DFT results

* MgPt5As in P4/mmm: PBEsol + spin-orbit coupling plasma energy 3.7 eV, root mean square Fermi speed 0.42 ×10⁶ m/s, coupling weighted logarithmic mean phonon energy 12 meV, coupling weighted root mean square phonon energy 14 meV, lambda times mean square phonon energy 50 meV², phonon energy below which half of lambda lies 12 meV
* Sn3SrTe4 in P4/mmm, free holes: HSE06 + spin-orbit coupling Seebeck coefficient at 300 K (doping 1e+18 per cm³) 250 μV/K, Seebeck coefficient at 300 K (doping 1e+19 per cm³) 171 μV/K, Seebeck coefficient at 300 K (doping 1e+20 per cm³) 73 μV/K, Seebeck coefficient at 300 K (doping 1e+21 per cm³) 33 μV/K